Calculated properties

According to PBEsol, F4 Fr2 Zn1 (space group I4/mmm) (remark: doubtful) has a hole effective mass mh* harmonically averaged over directions of 4.184 m_0. At the r²SCAN+rVV10 level, Fe3 Ga12 Ru1 (space group Amm2) shows a hole effective mass mh* harmonically averaged over directions of 0.704 m_0 and a formation energy referenced to the P42/mnm phases of FeGa3 and RuGa3 of 4.165 meV per atom.